Calculated properties

Formula, Space group, Case, Method, Remark, Result
N_O + H near the interface of amorphous HfO2 on amorphous In3GaZn2O8, -, at a depth of 2.6 Å in amorphous In3GaZn2O8 from interface 1, HISS, one site in one model; not checked against measurements, "energy required to remove the H atom to a free neutral atom at fixed defect charge 0 4.58 eV; binding energy E_b referenced to an isolated H atom, positive for a bound state, for the Fermi level at the conduction band minimum of amorphous In3GaZn2O8 3.23 eV"
"OH-covered monoclinic HfO2(-111) (2.3 terminal OH nm⁻², 2.3 bridging OH nm⁻²)", -, "loss peak (mostly the O-H stretch of hydrogen-bonded OH bonded to two Hf) in the infrared difference spectrum (after less before, reacting groups only, field normal to the surface, 20 cm-1 line width) of the step O-H* + ZrCl4 → O-ZrCl3* + HCl, cell area 1.3 nm²", r2SCAN+rVV10, such values missed their lab check in r2SCAN+rVV10; the product may have lower forms, harmonic frequency ω 3113 1/cm
the reaction CHCCH* → CHC* + CH* on Rh(100), -, -, optB88-vdW//rev-vdW-DF2, the same calculation in rev-vdW-DF2 missed its lab check, "intrinsic activation energy of the surface step, from the adsorbed reactant 0.95 eV"
single Ni impurity atom in densified SiO2 glass, -, "q = 0, cell-to-cell mean", r²SCAN, the glass is a bond-switching model, Bader atomic charge of Ni at the migration starting point 0.45 e; total magnetic moment in the initial state of migration 1 μB; minimum Ni–neighbour separation at the beginning of the migration path 1.81 Å; lattice strain energy of the amorphous network before the migration jump 4.89 eV
amorphous phase of Hf2Si2O5N2, -, "reaction Si-N + H2 → Si-H + H-N of one molecule with one Si-N bond, for one 1.78 Å bond chosen to give a low-energy product, with 3 O plus 1 N around the Si under attack and 3 Si around the leaving N, at 116° and 120° to the bond", r2SCAN on r2SCAN+rVV10 geometries, the same calculation in r2SCAN+rVV10 missed its lab check on reaction energies; a learned potential made the glass; the search is unsure in glasses with a metal, E(product) − E(empty glass) − E(free molecule) -1.14 eV
Au(001)/P4mm-PbZr0.5Ti0.5O3(001)/Au(001) junction in short circuit, -, "16 cation planes thick, ending in (Zr,Ti)O2 below and PbO above, ordered alloy, fcc Au strained to fit the film, abrupt single-domain model, polarized toward the top interface", HSE06 band edges on the r2SCAN+rVV10 line-up, this method missed its lab check; sensitive to the k-mesh, electron injection barrier at the electrode from which the polarization points away 2.28 eV; electron barrier height for polarization directed toward the interface 1.18 eV; hole SBH at the interface on the tail side of the polarization vector 1.27 eV; hole barrier Φ_h at the interface with positive bound polarization charge 2.37 eV
"initially bare In0.5Ga0.5As(110), after adsorbing 4.1 Cl per nm²", -, 1.46 nm² cell, r2SCAN+rVV10, "a rebuilt layer, which a real surface needn't reach; the alloy is an ordered stand-in", ⟨q_Bader⟩ of added Cl with 1 Ga and 1 In neighbours -0.61 e; mean chlorine–indium bond length for newly added chlorine bonded to 1 gallium and 1 indium 2.559 Å; mean Cl-Ga bond length for added Cl bonded to 1 Ga and 1 In 2.351 Å
non-crystalline In–Ga–Zn oxide with [In]:[Ga]:[Zn] = 3:2:1, -, "O atom (bonded to 3 In and 1 Ga; 3.03 Å from the defect) at an O vacancy (charge 0; the missing O was bonded to 3 In and 1 Ga; nearest metals In at 1.9 Å, In at 2.1 Å, In at 2.4 Å, Ga at 2.4 Å and Ga at 3.7 Å)", HSE06 on r2SCAN geometries, such values missed their lab check; a learned potential made the glass; it may ionize in a larger cell, oxygen-17 quadrupolar coupling C_Q -2.01 MHz
*RuOF4 → *RuOF3 + *F on Ru(0001) predosed with silicon to 11.8 atoms nm⁻², -, surface cell area 1.02 nm², harmonic transition-state theory on optB88-vdW//rev-vdW-DF2, "the same calculation in rev-vdW-DF2 missed its lab check on clean surfaces' barriers; the layer has a lower arrangement that the search missed; the surface itself rearranges; may be too fast, as any rise to the separated fragments isn't counted; further bonds break past the saddle", log10 of the reactive uptake coefficient per gas-surface collision at T = 300 °C 0.0
reaction Co(CO)3(NO)* → Co(CO)2(NO)* + CO* on Co/Si-terminated CoSi(100) precovered with 12.8 H per nm², -, surface cell area 1.17 nm², harmonic transition-state theory on RPBE//rev-vdW-DF2, "the layer rearranges into a higher form than its reference, and a lower one may exist; an adsorbed state may be short-lived; it may split as it lands; the barrier may be far too high, as the top wasn't joined to the reactant; no saddle, as the path falls straight to the products; may be too fast, as any rise to the separated fragments isn't counted; the reactant is unbound in this method, so this means little", decadic logarithm of the forward rate coefficient in s⁻¹ at 200 °C 10.1; decadic logarithm of the forward rate coefficient in s⁻¹ at 300 °C 10.5; decadic logarithm of the forward rate coefficient in s⁻¹ at 400 °C 10.8
"Ge(100)-(2×1), with one SH and one H on each dimer, and every SH on the same side of the row", -, "band of the rock of CH3 bonded to Si (mixed with the antisymmetric Si-C stretch of CH3 bonded to Si; the 3rd highest in wavenumber of 3 such; 3 modes per cell) at the reacting site after the step S-H* + SiMe3(NMe2) → S-SiMe3* + HNMe2, 1.3 nm² cell", r2SCAN+rVV10, the product may have lower forms, minimum harmonic wavenumber among the band's modes 681 1/cm; harmonic wavenumber of the highest mode in the band 696 1/cm
HF attack on a Hf(OH)3-OHf(OH)3 cluster representing HfO2 with Hf–O bond rupture in aqueous medium, -, "microsolvated with 1 extra explicit H₂O, c(etchant) = 1 mol L⁻¹, new group adds to the metal first", PBE0-D3(BJ)/SMD//B3LYP-D4, "this method missed its lab check; the metal has fewer neighbors than in many solids, so may react far more easily than its film; the metal may hold too few waters; ωB97M-V's barriers on metals are below measured ones; forms with a further bridge, which can be much lower, were left out", "Δ‡G at 25 °C (greatest increase from the reactants or any preceding local minimum) 61.6 kJ/mol; log10 k (Eyring, per bond, k in s⁻¹, 25 °C, 1 M etchant) 2.0"
α-cristobalite SiO2(101) with 4.9 single Si-OH groups per nm², -, "reaction O-Cr(acac)2* + H2O → O-Cr(OH)(acac)* + Hacac (co-reactant's ligand exchange; following O-H* + Cr(acac)3 → O-Cr(acac)2* + Hacac; the grafted Cr is bonded to one O and one OH of the surface), 1.63 nm² surface cell", HSE06-D3(BJ)//r2SCAN+rVV10, r2SCAN+rVV10 missed its lab check on barriers; a lower path may exist; the saddle may be that of another motion, activation energy from the adsorbed state 1.17 eV; saddle-point energy relative to the separated reactants 0.34 eV; reverse barrier from the adsorbed products 0.06 eV
reaction Si3H8* → SiH3SiH2* + SiH3* on Ni/Si-terminated NiSi(111) precovered with 1.9 (EtCp) per nm², -, surface cell area 1.54 nm², rev-vdW-DF2, "this method missed its lab check on clean surfaces' barriers; the barrier may be too high, as the path starts above the reactants' lowest state; the saddle has no imaginary mode on a rigid slab; an earlier saddle may be higher; the clean surface's value is doubtful; the clean surface's cell may differ in width", "change in apparent activation energy relative to the clean surface, both measured from the gas phase 0.11 eV"
ZrN, Fm-3m, Sb migration by the interstitial mechanism, r²SCAN, -, q_Bader(Sb) at the transition state 0.02 e; magnetic moment of Sb at the transition state 0 μB; V_rel (saddle point) 36.8 Å^3; minimum Sb-N distance at the transition state 2.02 Å; minimum Sb-Zr distance at the transition state 2.43 Å
subsurface interstitial N in stepped Ir(211), -, "adsorbate density 9.6 N nm⁻² (7/cell), lowest-energy position of the weakest-bound atom for depths from 2.15 to 4.3 Å, remaining adsorbates on the surface", RPBE on rescaled rev-vdW-DF2 geometries, "the same calculation in rev-vdW-DF2 missed its lab check on pure metals; reference state: metastable, as a structure with two adatoms bonded lies lower", energy referenced to nitrogen adsorbed on the surface 1.45 eV
tungsten diselenide (WSe2), P6_3/mmc, "2H polytype, pure shear stress on the (10-10) plane in the [-12-10] direction", rev-vdW-DF2, not checked against measurements, engineering shear strain γ at the ideal shear strength 21 %
interstitial H near the interface of GeO2 on Ge(111), -, "1.2 Å into the amorphous GeO2 from interface 1, bonded to 1 O at charge +1, bonded to 1 O at charge -1", TASK, "one site in one model; a metastable level in HSE06; the H stays a proton, with its electrons on the stack's own atoms; the same calculation in HSE06 missed its lab check", +1/0 trap level above the germanium valence band edge 0.30 eV; 0/-1 trap level above the germanium valence band edge 0.29 eV
SiO2 on Si(001) (model 3), -, "Si vacancy (charge -2; 3.4 Å into the Si from the interface; nearest its centre are Si at 0.8 Å, Si at 2.1 Å and Si at 2.2 Å) in a stack", PBEsol on HSE06 geometries, atoms' shifts narrowly missed their lab check; one small model of the interface, "initial-state Si 2p binding-energy shift caused by the defect (one atom 3.7 Å from the defect's centre, the 4th highest in value of 4 sorts there) -1.09 eV; initial-state ΔBE of Si 2p induced by the defect, mean of 2 atoms at 3.7 Å from the defect's centre, the 3rd most positive of 4 sorts at that distance -0.55 eV; defect-induced ΔE_B(Si 2p) (initial state, one atom 3.7 Å from the defect center, 2nd highest of 4 distinct values there) -0.46 eV; defect-induced Si 2p core-level binding energy shift (initial-state approximation, single atom at 3.7 Å from the defect centre, highest-valued of 4 groups there) -0.36 eV; defect-induced Si 2p core-level binding energy shift (initial-state approximation, single atom at 3.8 Å from the defect centre, 3rd highest in value of 3 groups there) -0.79 eV; defect-induced ΔE_B(Si 2p) (initial state, one atom 3.8 Å from the defect center, 2nd highest of 3 distinct values there) -0.64 eV"
titanium aluminide (TiAl), P4/mmm, "L1₀, uniaxial strain perpendicular to (001), in-plane lattice clamped", r²SCAN, "run without spin, though a magnetic state lies lower at the highest stress; past the first instability in r2SCAN", separation of the titanium–aluminum neighbours most extended by the load at 24% applied tensile strain 3.208 Å; separation of the titanium–aluminum neighbours most extended by the load at 27% applied tensile strain 3.256 Å; separation of the titanium–aluminum neighbours most extended by the load at 30% applied tensile strain 3.305 Å; separation of the titanium–aluminum neighbours most extended by the load at 33% applied tensile strain 3.354 Å; separation of the titanium–aluminum neighbours most extended by the load at 36% applied tensile strain 3.403 Å; separation of the titanium–aluminum neighbours most extended by the load at 39% applied tensile strain 3.453 Å
interstitial C near the SiO2 interfaces with the +c and −c polar faces of 4H-SiC (interface model 3), -, "d = 4.8 Å into a-SiO2, interface 1 (4H-SiC Si face, (0001)), 1O+1Si bonded at charge +2, 1O+2Si bonded at charge -2", HSE, one site in one model; shallow levels aren't counted; includes a wider rearrangement of the stack; the defect moves or rebonds away from this site; its depth differs with its charge, thermodynamically stable charge state with E_F at the 4H-SiC valence band maximum 2 e; equilibrium defect charge with E_F aligned to the bottom of the conduction band of 4H-SiC 0.00 e
gaseous Ta(OMe)3, -, name: trimethoxotantalum, CCSD(T)//ωB97X-D3(BJ), not checked against measurements; the ion is at best metastable, AEA -0.36 eV; vertical detachment energy of the anion 0.55 eV
ligand substitution [Hf(OH)2(H2O)6]²⁺ + C6H6O3 ⇄ [Hf(C6H5O3)(OH)(H2O)4]²⁺ + 3 H2O in aqueous medium, -, "ligand, in any protonation state: maltolate", PBE0-D3(BJ)/SMD//B3LYP-D4 with 12 explicit outer waters, "not checked against measurements, and ωB97M-V/SMD's mean absolute error on binding constants is 2.5 log units", log10(K_eq) at T = 25 °C 14.0
As dangling bond (backed by two Ga) with Se in place of the As near the interface of Al2O3 on As-terminated GaAs(001), -, "at a depth of 0.7 Å in GaAs, measured from interface 1 between its upper As-terminated (001) face and Al2O3", TASK, one site in one model; shallow levels aren't counted, thermodynamically stable charge state for all Fermi levels in the GaAs gap 0.00 e
amorphous Ga-Zn oxide (Ga:Zn = 1:5), -, "Zn atom (bonded to 4 O; 2.59 Å from the defect) at interstitial H (charge +1; as a hydroxyl; nearest metals Zn at 2.4 Å, Ga at 2.5 Å, Zn at 2.6 Å, Zn at 2.6 Å and Zn at 2.8 Å)", r²SCAN, "not checked against measurements; a learned potential made the glass; includes a lasting rearrangement of the glass; without the cell's charged background, about 0.2 eV higher per unit of positive charge; with the core hole its sign may differ", initial-state Zn 1s core-level binding energy shift relative to the Zn average in the defect-free film 0.18 eV; initial-state Zn 1s core-level shift (CLS) from the same atom's binding energy in the pristine structure 0.30 eV
Si2H6 adsorbed on Si-terminated tetragonal MoSi2(112) precovered with 3.6 (Cp) per nm², -, surface cell area 1.65 nm², optB88-vdW//rev-vdW-DF2, the same calculation in rev-vdW-DF2 missed its lab check on clean surfaces; the search may have missed a lower arrangement of the layer, binding energy to the surface (negative if bound) -0.44 eV
CH3CC(ads) → CH2CC(ads) + H(ads) on CoSi2(110) with mixed Co/Si termination, -, -, rev-vdW-DF2, this method missed its lab check, "intrinsic activation energy of the surface step, from the adsorbed reactant 1.19 eV"
zinc oxide (ZnO), -, "zinc-site rhenium (Re_Zn), N↑ − N↓ equivalent to 2 μB at q = +3 and 3 μB at q = +2", r²SCAN, "such barriers missed their lab check, and real ones can be far lower", "classical barrier to hole trapping by the defect in charge state +2, from configuration-coordinate curves 0.00 eV"
polar orthorhombic (Pca21) Hf0.5Zr0.5O2 with La on 12.5% of the cation sites and compensating vacancies on 3.12% of the O sites, -, "(111) film at 0% biaxial strain, one quasi-random Hf14Zr14La4O62 cell", r2SCAN+rVV10, -, "average anion off-centring along the polar direction, relative to the fluorite sites 0.221 Å"
silicon (Si), -, "gold–iron complex (Au_Si–Fe_i), charge +1, spin 1, about Cs symmetry, nucleus: Au with 4 Si at 2.33 to 2.49 Å and 1 Fe at 2.59 Å, part of the defect, 2.59 Å from the atom with the most spin", HSE, "transition-metal guests' couplings missed their lab check; may be spin-contaminated; the orbital term is left out, and may be large", principal component of the ¹⁹⁷Au HFC tensor with the smallest absolute value 15.1 MHz; ¹⁹⁷Au principal hyperfine coupling constant of intermediate magnitude 29.9 MHz; principal component of the ¹⁹⁷Au HFC tensor with the largest absolute value 32.7 MHz; ¹⁹⁷Au isotropic hyperfine coupling from core spin polarization 4.48 MHz
zinc-blende SiGe, -, "phosphorus–vacancy complex (P_Si–V_Si), atomically ordered alloy, net magnetization 2 μB/cell (q = -1), 1 μB/cell (q = -2)", HISS, the same atoms are lower as another defect; the spin is unsure; such values missed their lab check, "vertical optical ionization energy, electron to the conduction band, initial charge state -2 0.45 eV; vertical transition energy for radiative hole capture, initial charge state -2 0.90 eV; E_opt (vertical), hole photoionization to the valence band from charge -1 1.32 eV"
tetragonal strontium titanate, I4/mcm, "titanium-site palladium (Pd_Ti), charge -2, spin 1, about Ci symmetry, nucleus: Ti with 6 O at 1.80 to 2.02 Å, 3.89 Å from the atom with the most spin, mean of 2 alike", HSE, "hardly checked against measurements for such a metal; much of the isotropic part may be the PAW potential's error; some of the distortion may be the host's own; the orbital term is left out, and may be large", smallest-magnitude principal value of the ⁴⁷Ti hyperfine tensor -2.65 MHz; principal value of A(⁴⁷Ti) with the second-largest magnitude -2.76 MHz; ⁴⁷Ti hyperfine matrix eigenvalue with the largest absolute value -4.53 MHz; a_iso^core(⁴⁷Ti) 0.84 MHz